Ti4C3N in R-3m by r²SCAN+rVV10 -> total magnetic moment per atom 0.00 Bohr magnetons per atom
TcNi2 in Immm by r²SCAN -> total magnetic moment per atom 0.00 Bohr magnetons per atom
Mg3HfRh4 in P4/mmm by r²SCAN -> total magnetic moment per atom 0.00 Bohr magnetons per atom
Mg2CdZn2Se5 in Imm2 by r²SCAN -> total magnetic moment per atom 0.00 Bohr magnetons per atom